Compound; Space group; System; Functional; Remark; Result
the reaction cyclo[C(CH)CHCHCHCHCH]* + O* → cyclo[C(C)CHCHCHCHCH]* + OH* on Mo(110); -; -; harmonic transition-state theory on rev-vdW-DF2; this method missed its lab check on barriers; "common logarithm of the rate constant of the forward reaction in s⁻¹ per site, at 200 °C and unit coverages 0.2; common logarithm of the rate constant of the forward reaction in s⁻¹ per site, at 300 °C and unit coverages 2.5; common logarithm of the rate constant of the forward reaction in s⁻¹ per site, at 400 °C and unit coverages 4.1; log10 of the reverse rate constant in s⁻¹ at 300 °C, per site at unit coverages 10.0"
O vacancy decorated with NH near the interface of amorphous HfO₂ on amorphous InGaZn₄O₇; -; depth in a-InGaZn₄O₇ = 0.6 Å, relative to interface 1; HSE06; one site in one model; integrated spin density in charge state 0 0.00 Bohr magnetons
gaseous FeI2; -; name: iron diiodide; ωB97M-V//ωB97X-D3(BJ); -; anion relaxation energy (E_relaxed − E_neutral geometry) -0.03 eV
loss of one H atom from adsorbed CCHCHCHCCH₂CH₂CHO to the Rh(111) surface, leaving CCHCHCHCCH₂CH₂CO* and H*; -; -; harmonic transition-state theory on r2SCAN+rVV10//rev-vdW-DF2; "the same calculation in rev-vdW-DF2 missed its lab check on barriers; the slab's lower magnetic state isn't used"; "log10(kf/s⁻¹) at 200 °C 13.0; log10(kf/s⁻¹) at 300 °C 13.1; log10(kf/s⁻¹) at 400 °C 13.1; log10 of the reverse rate constant in s⁻¹ at 300 °C, per site at unit coverages 5.5"
missing O atom with 2 F atoms added, near the boundary of amorphous SiO₂ on amorphous InGaZnO₄; -; depth in a-InGaZnO₄ = 3.3 Å, relative to interface 1; HISS; "one site in one model; includes a wider rearrangement of the stack; not checked against measurements"; "total energy gain from adding 2 free F atoms, charge state 0 throughout 9.39 eV; energy released on binding 2 free F atoms, for EF = E_CBM of amorphous InGaZnO₄ 9.39 eV"
sigma-5 (210)[001] symmetric tilt grain boundary in fcc Al with Cd impurity; -; one solute per 0.89 nm² of boundary area; RPBE; only its sign in r2SCAN was checked against measurements; Rice-Wang change in work of separation per solute atom, solute at its most stable site on either fracture surface (negative if embrittling) -0.41 eV
reaction MoF6* + Si* → MoF5* + SiF* on Si-terminated hexagonal MoSi2(10-11); -; -; rev-vdW-DF2; "this method puts whole depositions too far uphill; the surface itself rearranges"; ΔrE for separately adsorbed species -1.02 eV
H-covered Ge(001)-2×1; -; reaction SiH2(g) + H* → SiH3* (insertion in a surface bond) at a surface Sn atom next to Ge, 2.56 nm² cell; r2SCAN+rVV10; "not checked against measurements; no saddle was found"; Ea from the start of the path 0.00 eV
otherwise H-terminated AlN(0001); -; "reaction Mg(C5H5)2(g) + NH2* → NH(MgC5H5)* + C5H6(g) (exchange with a surface group; the two bonds swap partners) at a surface Al atom, θ_H = 0.75 ML, neighbouring Al site occupied by H, cell area 1.00 nm²"; HSE06-D3(BJ)//r2SCAN+rVV10; "not checked against measurements; the surface rearranged as it relaxed"; "reaction barrier starting from an intermediate, E_act 1.91 eV; apparent barrier referenced to separated reactants 0.02 eV; reverse reaction barrier measured from an intermediate 1.59 eV"
single N-for-O substitution in an amorphous oxide with cation composition In:Ga:Zn = 2:1:1; -; O site, first coordination shell in the undefected structure: 2 Ga (1.86, 1.90 Å) + 1 In (2.05 Å); r2SCAN; "a learned potential made the glass; not checked against measurements, and a related check on crystals missed; one site in one model"; "energy of reaction of ½N₂ with the oxygen vacancy of charge 0 to give a filled site of charge -1 (Fermi level at the bottom of the conduction band, negative if energetically favourable) 0.81 eV; energy of reaction of ½N₂ with the oxygen vacancy of charge +2 to give a filled site of charge -1 (Fermi level at the bottom of the conduction band, negative if energetically favourable) 1.35 eV"
aqueous conversion of [VF4(H2O)2]⁻ (octahedral, triplet) to [VF4(H2O)]⁻ (trigonal bipyramidal, triplet); -; mass-balanced with liquid-phase water; r2SCAN-D4/SMD//B3LYP-D4 with no outer waters; not checked against measurements; ΔG⦵ at 25 °C 8.9 kJ mol⁻¹
11-cation-layer rutile (P42/mnm) SnO₂(001) slab in vacuum; -; before adsorption; PBEsol on r2SCAN+rVV10 geometries; not checked against measurements; "surface energy γ (mean of both faces) 1.99 J/m2; energy difference ΔE relative to the bulk tetragonal rutile (P42/mnm) phase 508.4 meV per cation; absolute electrostatic potential energy difference between the vacuum regions on either side of the slab 0.00 eV"
titanium-doped ZrO₂ in the polar Pca2_1 phase, Ti on 3.12% of cation sites; -; fully relaxed, one Zr₃₁TiO₆₄ special quasirandom structure (SQS), single-domain, x_1 along the long axis and x_3 along P, with P referenced to fluorite; PBEsol; not checked against measurements; "stiffness coefficient C11 344 GPa; stiffness coefficient C22 368 GPa; stiffness coefficient C33 359 GPa; stiffness coefficient C23 119 GPa; stiffness coefficient C13 100 GPa; stiffness coefficient C12 133 GPa"
interstitial H near the interface of SiO₂ on Si₀.₇₅Ge₀.₂₅(001) strained to Si; -; 2.0 Å into the amorphous SiO2 from interface 2, bonded to 1 O at charge +1, bonded to 1 H at charge -1, Fermi level at the VBM of Si0.75Ge0.25, against H2 molecules; HSE06; "one site in one model; not checked against measurements"; E^f (q = +1) 0.76 eV
formation of [Zn(C₃H₆NO₂)(H₂O)₄]⁺ from [Zn(H₂O)₆]²⁺ and C₃H₆NO₂⁻ with release of 2 H₂O in aqueous solution; -; ligand, in any protonation state: L-alaninate; PBE0-D3(BJ)/SMD//B3LYP-D4 with 12 explicit outer waters; "the same calculation in ωB97M-V/SMD missed its lab check; the method's mean absolute error on like measurements is 2.2 log units"; log stability constant (log₁₀ K) at 25 °C 8.6
gaseous ReO3Br; -; -; PBE0-D3(BJ); -; "Re-O bond length (central atom to ligand) 1.686 Å; Re-Br bond length (central atom to ligand) 2.369 Å; q_IAO of the central Re 1.91 e; q_Bader(Re), central atom 2.72 e"
glassy InGaZnO₄; -; "In atom (neighbours O at 2.04, 2.08, 2.14, 2.15 and 2.31 Å; nearest metal Ga at 2.97 Å; 2.53 Å from the defect) at an O vacancy holding two H (charge +1; as two H on metals; the missing O was bonded to 2 In, 1 Ga and 1 Zn; nearest metals Ga at 2.1 Å, In at 2.2 Å, Zn at 2.3 Å, In at 2.5 Å and Zn at 3.2 Å)"; HSE06 on r2SCAN geometries; "a learned potential made the glass; the structure isn't a minimum in HSE06; this method's Ga and In couplings were 30 to 70% too small in two measured radicals; the isotropic part lacks core polarization; this form is never the stable one in HSE06"; "¹¹⁵In isotropic hyperfine coupling constant -45.7 MHz; ¹¹⁵In A-tensor principal value (smallest by absolute value) -44.4 MHz; principal ¹¹⁵In hyperfine coupling constant of intermediate magnitude -45.1 MHz; A_max(¹¹⁵In) (hyperfine principal value of largest magnitude) -47.5 MHz"
H/Si(110) (1 H on each first-layer Si); -; reaction Si-H* + GeH4 → Si-GeH3* + H2, surface cell area 1.25 nm², p = 10 Pa; transition-state theory on rev-vdW-DF2//r2SCAN+rVV10; this method missed its lab check on sticking probabilities; "Arrhenius activation energy of the surface reaction starting from the adsorbed state at 250 °C 2.11 eV; log10 of the surface reaction rate constant relative to the adsorbed state, k in s⁻¹, T = 250 °C -8.5; log10 of the fraction of impinging molecules that react at 250 °C -21.7"
gaseous mmp; -; name: 1-methoxy-2-methyl-2-propoxyl radical; binary-encounter-Bethe (BEB) theory on Hartree-Fock orbitals with an ωB97M-V threshold; not checked against measurements; electron energy at the peak of the ionisation cross section 84 eV
gaseous PtOBr⁺; -; triplet, cation of: bromooxoplatinum; ωB97X-D3(BJ); -; "distance between the platinum and oxygen atoms 1.700 Å; distance between the platinum and bromine atoms 2.271 Å; Br–Pt–O angle 115 deg"
bare α-Al₂O₃ (0001) substrate; -; Cl atom (bonded to Si, and to Al of the surface) of intact adsorbed SiHCl3, areal coverage of 0.73 per square nanometer; PBEsol ΔSCF on r2SCAN+rVV10 geometries; "its lab check passed, but had no case like this; at best metastable, as a reacted form is lower; a bond of the surface opens"; Cl 2p3/2 binding energy (referenced to the vacuum level of the adsorbate-free surface, calibrated to one measured line) 204.94 eV
(110)-oriented copper with a clean surface; -; etch step NF3(g) → F (on 2 Cu) + NF2 (on 2 Cu) (NF3 breaking its N-F bond), 1.08 nm² surface cell; RPBE//r2SCAN+rVV10; not checked against measurements; "adsorption energy of the unreacted molecule (negative = exothermic) 0.33 eV; product energy with respect to the separated reactants -1.61 eV"
monoclinic Hf₀.₅Zr₀.₅O₂, space group P21/c, doped with lutetium (12.5% of cation sites) and containing 3.12% compensating oxygen vacancies; -; σ = 0, single SQS configuration, Hf₁₄Zr₁₄Lu₄O₆₂; PBEsol; -; "mean static k value at fixed strain 18.4; minimum principal static dielectric constant (clamped, constant strain) 15.7; median principal value of the static relative permittivity tensor, constant strain 18.9; largest principal static dielectric constant at fixed strain 20.5"
the gas-phase dissociative ionization e⁻ + HfCl(OMe)2 → Hf(OMe)2⁺ + Cl + 2 e⁻; -; -; B2GP-PLYP-D3(BJ)//ωB97X-D3(BJ); not checked against measurements; thermochemical onset at 0 K 11.23 eV
monoclinic HfO₂; P2₁/c; point defect Sn_Hf, charge +1, spin 1/2, about C1 symmetry, nucleus: O with 2 Hf at 2.05 to 2.08 Å and 1 Sn at 2.10 Å, 2.71 Å from the atom with the most spin; r2SCAN on HSE06 geometries; in a test radical the isotropic part was over 25% off the all-electron value; "isotropic ¹⁷O HFCC -7.82 MHz; axial component of the ¹⁷O hyperfine tensor, (A∥ − A_iso)/2 -10.6 MHz"
wurtzite AlN with B on 4.17% of the cation sites; -; (0001) film at -3% biaxial strain, one quasi-random Al46B2N48 cell, single domain; r2SCAN+rVV10; this method missed its lab check; effective piezoelectric coefficient d33,f of a clamped film along the film normal 1.93 pm/V
gas-phase reaction Sc(OH)3 → Sc(OH)2 + OH; -; -; CCSD(T)//PBE0-D3(BJ); not checked against measurements; bond dissociation enthalpy (BDE) at 298 K 536.8 kJ mol⁻¹
pair of neutral He and Pd atoms in vacuum; -; lowest electronic state found, interaction energy divided by the bare nuclear Coulomb repulsion; scalar-relativistic r2SCAN; not checked against measurements; "φ(r = 0.07 Å) 0.569; φ(r = 0.1 Å) 0.472; φ(r = 0.125 Å) 0.407; φ(r = 0.15 Å) 0.354; φ(r = 0.2 Å) 0.277; φ(r = 0.25 Å) 0.225"
the aqueous oxidation of the Si-C bond of Si(OH)3-CH2SiH3 (a cluster model of SiC or SiCO) by peracetic acid; -; 3 further explicit waters, etchant at 1 mol/L, an alternative to the lowest path found, multistep oxidation; ωB97M-V/C-PCM//B3LYP-D4; "this method missed its lab check; probably too high, as this functional overestimates saddles with a long O-O bond"; largest free energy barrier at 25 °C measured from the reactants or any preceding minimum 171.1 kJ mol⁻¹
P42/nmc tetragonal HfO₂, Cr on 12.5% of cation sites, compensating O vacancies on 3.12% of O sites; -; σ = 0, single SQS configuration, Hf₂₈Cr₄O₆₂; PBEsol; "not checked against measurements; the tetragonal cell is distorted, and is tetragonal only on average"; "pseudocubic short-axis length 5.021 Å; bpc (apc ≤ bpc ≤ cpc) 5.062 Å; longest pseudocubic lattice parameter 5.107 Å"
Ta; Im3̄m; self-supporting film (orientation (110), thickness 1.87 nm), 8 atomic layers thick, [11̄1̄] transport direction, T = 300 K; PBEsol + non-self-consistent spin-orbit coupling on rescaled r2SCAN geometries; not checked against measurements; "ballistic electrical conductance per unit transverse length 32.6 G₀/nm; Sharvin conductance per unit cross section GSh/A 1.36 ×10¹⁵ S/m²; ballistic conductance per unit area relative to bulk 0.749; relative conductivity σ/σ_bulk (constant-τ approximation, same τ for both) 0.587"
wurtzite ZnO; -; vanadium at the zinc position, N_defect = 1e20 cm^-3, charge state +3, free-carrier scattering omitted; r2SCAN + T-matrix and Boltzmann transport; "this method missed its lab check on dopants that give free carriers; the longest shear waves are probably too slow"; "mean rate of pure mass-difference scattering of phonons by defects at 0.5 THz 0.00060 ns⁻¹; mean rate of pure mass-difference scattering of phonons by defects at 1 THz 0.0089 ns⁻¹"